Simulation summary

According to r2SCAN+rVV10, Fe2TaGa [Fm-3m] has an elastic shear modulus of 152 GPa and a Young's modulus of 380 GPa. According to r²SCAN, Sc2ZrTlP2Se2 [R-3m] has a theoretical VBM–CBM gap of 0.00 eV.